DFT results

crystal; case; theory; remark; result
amorphous Ta2O5 surface bearing 4.7 OH groups per nm²; "reaction O-H* + Ru(EtCp)2 → O-Ru(EtCp)* + EtCpH (Ru(EtCp)2 = bis(ethylcyclopentadienyl)ruthenium) at a full inhibitor layer of aniline (bound by aniline + OH* → C6H6N* + H2O; 3.9 per nm²), less one molecule per cell,, lateral cell area: 1.27 nm²"; HSE06-D3(BJ)//r2SCAN+rVV10; "not checked against measurements; from a constrained structure, not a true saddle; one patch of a glass that a learned potential made; the slab has a lower form"; "apparent activation energy relative to the separated reactants 0.50 eV; ΔE_TS, inhibited minus uninhibited surface, each at its best site 0.40 eV"
gaseous [ZnHCl]2; -; PBE0-D3(BJ); -; "coordination bond length Zn-H, central atom to ligand 1.520 Å; coordination bond length Zn-Cl, central atom to ligand 2.306 Å; central Zn atomic charge from intrinsic atomic orbitals 1.19 e; q(Zn) of the central atom from Bader analysis 0.93 e; spacing between the two central atoms 3.212 Å"